At the HSE06 level, K2RhOs3O12 (R-3m) shows a calculated least direct gap of 0.16 eV.
According to HSE06, FeGe4P4 (P1) has a calculated least direct gap of 1.87 eV and a calculated band gap with spin-orbit coupling of 1.68 eV.
According to r2SCAN, monoclinic LaIrF7 (P21/c, monoclinic) has a calculated least direct gap of 0.62 eV.
At the r2SCAN level, cubic Rb2SrCdF6 (Fm-3m, cubic) shows a calculated least direct gap of 5.99 eV.
At the r2SCAN level, tetragonal K2ScSi4O10F (I4/m, tetragonal) shows a calculated least direct gap of 5.49 eV.
At the r2SCAN level, rhombohedral CdTeF6 (R-3, rhombohedral) shows a calculated least direct gap of 4.10 eV and a calculated band gap with spin-orbit coupling of 3.56 eV.
At the HSE06 level, AgCuAl2Te4 (I-4) shows a calculated least direct gap of 2.13 eV, a calculated band gap with spin-orbit coupling of 1.91 eV and a calculated least direct gap with spin-orbit coupling of 1.91 eV.
At the HSE06 level, HgP2 (P43212) shows a calculated least direct gap of 1.91 eV, a calculated band gap with spin-orbit coupling of 1.80 eV and a calculated least direct gap with spin-orbit coupling of 1.92 eV.
According to HSE06, monoclinic AgCoSe2 (P21/m, monoclinic) has a calculated least direct gap of 1.25 eV, a calculated band gap with spin-orbit coupling of 0.36 eV and a calculated least direct gap with spin-orbit coupling of 1.22 eV.
At the HSE06 level, orthorhombic Fr3Li2F5 (Fmm2, orthorhombic) shows a calculated least direct gap of 7.06 eV, a calculated band gap with spin-orbit coupling of 6.52 eV and a calculated least direct gap with spin-orbit coupling of 6.70 eV.
According to HSE06, CsNaNbBr6 (P-31c) has a calculated least direct gap of 1.45 eV.
At the r2SCAN level, orthorhombic MgGa4S7 (Pmn21, orthorhombic) shows a calculated least direct gap of 2.94 eV.
At the HSE06 level, rhombohedral Cs2Sn(IO3)6 (R-3, rhombohedral) shows a calculated least direct gap of 4.72 eV, a calculated band gap with spin-orbit coupling of 4.57 eV and a calculated least direct gap with spin-orbit coupling of 4.67 eV.
According to GW (G₀W₀@r2SCAN), monazite-type SrSeO4 has a calculated least direct gap of 7.42 eV, a quasiparticle weight at valence top of 0.79, a quasiparticle weight at conduction bottom of 0.84, a calculated band gap with spin-orbit coupling of 7.39 eV and a calculated least direct gap with spin-orbit coupling of 7.42 eV.
At the HSE06 level, monoclinic Sr2TiO(PO4)2 (Cc, monoclinic) shows a calculated least direct gap of 4.54 eV and a calculated band gap with spin-orbit coupling of 4.54 eV.
At the GW (G₀W₀@r2SCAN) level, rock salt AgBr shows a calculated least direct gap of 4.10 eV, a quasiparticle weight at valence top of 0.78, a quasiparticle weight at conduction bottom of 0.82 and a calculated least direct gap with spin-orbit coupling of 3.95 eV. Measurements on AgBr (phase not stated) find a smallest direct gap of 4.44 eV (4.2 K, exciton peak plus binding energy, optical absorption).
According to HSE06, monoclinic CrTi2S4 (C2/m, monoclinic) has a calculated least direct gap of 0.11 eV.
According to r2SCAN+U, triclinic ZnVF6 (P-1, triclinic) has a calculated least direct gap of 1.38 eV.
According to HSE06, Hg2TcF6 (P-1) has a calculated least direct gap of 3.17 eV.
At the r2SCAN+rVV10 level, CdF2·2H2O (C2/m) shows a calculated least direct gap of 4.62 eV.
At the HSE06 level, triclinic KTlRuO4 (P-1, triclinic) shows a calculated least direct gap of 2.30 eV.
At the HSE06 level, orthorhombic Ba3CeSe7 (Imm2, orthorhombic) shows a calculated least direct gap of 1.84 eV, a calculated band gap with spin-orbit coupling of 1.58 eV and a calculated least direct gap with spin-orbit coupling of 1.65 eV.
At the r2SCAN level, CaBiO2I (Cmcm) shows a calculated least direct gap of 3.65 eV and a calculated band gap with spin-orbit coupling of 2.99 eV.
At the r2SCAN+rVV10 level, orthorhombic Rb2AgBr2Cl2 (Pmm2, orthorhombic) shows a calculated least direct gap of 0.61 eV.